[HSE06] CsNa2Bi [Pmmn], Bi-site Ge, 25% Ge-doped: computed energy separation between the highest filled and lowest empty states = 0.000 eV